First-principles data

Compound & Space group & System & Functional & Remark & Result \\
\hline
HNiSe2 & Pmn21 & on the lattice of HNiS2 & rev-vdW-DF2 & - & reflectance at 589 nm 53.79 %; 589 nm refractive index 2.145; absorption index k at 589 nm 2.946; 193 nm refractive index 1.603; absorption index k at 193 nm 1.093 \\
hexagonal Ga$_2$NiMg$_6$ & P$\bar{6}$2m, hexagonal & - & MS2 & doubtful & density of states within about 0.2 eV of the Fermi energy 0.366 states/eV per atom \\